Calculated properties

[rev-vdW-DF2] Ni(CO)₄ at Ni-terminated Ni₂Si(100) (δ phase, b < a < c axis convention) precovered by 3.8 Cl per nm², cell cross-section 1.05 nm^2 (remark: the layer rearranges into a higher form than its reference, and a lower one may exist; it may split as it lands): shortest Ni-Ni bond length at the adsorbate/surface interface = 2.50 angstrom, minimum adsorbate–surface C–Ni distance = 1.82 angstrom, longest Ni-C bond length in the adsorbate = 2.09 angstrom, longest C-O bond length in the adsorbate = 1.17 angstrom